formula	space group	system	functional	remark	result
LaAg4	No. 139	-	vdW-DF-C09	-	energy of formation -0.14 eV/atom
Mg2SnGeAsP3	P1	-	DFT-PBEsol	-	volume 24.0 Å³/atom
Ti5TaN6	No. 164	-	DFT (r2SCAN)	-	volume 9.7 Å³/atom
Pd3In2S2	No. 166	-	PBEsol+DMFT	-	largest lasting moment of a d shell in the paramagnet 0.038 μB; largest instantaneous moment of a d shell 0.788 μB; mass enhancement of the quasiparticles 1.034
BaZnInSn	No. 160	-	DFT-PBEsol	-	energy of formation -0.33 eV/atom
BaCdIn3	No. 119	-	DFT (r2SCAN)	-	density of states within about 0.2 eV of the Fermi level 0.310 states/eV per atom
HgZn2CdSSe3	No. 8	-	PET-OMat-S (machine-learned potential)	without LO-TO splitting	top optical phonon 254 cm-1
CuBC4N4	No. 215	(111) in-plane biaxial strain of -1.2%	DFT (r2SCAN)	-	static permittivity 3.3